Computed values

Al2GaB2P5 in Cm / HSE06 hybrid DFT / shortest Ga–neighbor distance in the first coordination shell: 2.303 Å / longest Ga bond length in the first coordination shell: 2.349 Å
Ca3AlGa2Si2NbO14 in C2 / r2SCAN meta-GGA / shortest Ga–neighbor distance in the first coordination shell: 1.830 Å / longest Ga bond length in the first coordination shell: 1.858 Å
Al3GaP3Sb in Cm / HSE06 hybrid DFT / shortest Ga–neighbor distance in the first coordination shell: 2.430 Å / longest Ga bond length in the first coordination shell: 2.451 Å
Ga3Al2Bi3Sb2 in C2 / r2SCAN meta-GGA / shortest Ga–neighbor distance in the first coordination shell: 2.668 Å / longest Ga bond length in the first coordination shell: 2.745 Å
wolframite-type TaGaO4 in P2/c / r2SCAN meta-GGA / shortest Ga–neighbor distance in the first coordination shell: 1.952 Å / longest Ga bond length in the first coordination shell: 2.042 Å
Ga2Al3Sb2As3 in Cm / HSE06 hybrid DFT / shortest Ga–neighbor distance in the first coordination shell: 2.458 Å / longest Ga bond length in the first coordination shell: 2.631 Å
Ga3AgSc2 in Pmm2, under an applied pressure of 4 GPa / r2SCAN meta-GGA (remark: doubtful: two programs disagree under PBEsol) / shortest Ga–neighbor distance in the first coordination shell: 2.484 Å / longest Ga bond length in the first coordination shell: 2.526 Å
Al3GaN4 in C2/m / r2SCAN meta-GGA / shortest Ga–neighbor distance in the first coordination shell: 2.071 Å / longest Ga bond length in the first coordination shell: 2.078 Å
β-Ga2O3 in C2/m / r2SCAN meta-GGA / shortest Ga–neighbor distance in the first coordination shell: 1.839 Å / longest Ga bond length in the first coordination shell: 2.077 Å
Ba3SrGa4Si4 in P-6m2, -2.25% uniaxial strain along [0001], other dimensions held / DFT (PBEsol) (remark: doubtful) / shortest Ga–neighbor distance in the first coordination shell: 2.414 Å / longest Ga bond length in the first coordination shell: 2.439 Å
Ga3AlLa4 in Cm / r2SCAN meta-GGA / shortest Ga–neighbor distance in the first coordination shell: 2.618 Å / longest Ga bond length in the first coordination shell: 2.637 Å
GaAl3Fe2 in C2 / r2SCAN meta-GGA / shortest Ga–neighbor distance in the first coordination shell: 2.495 Å / longest Ga bond length in the first coordination shell: 2.680 Å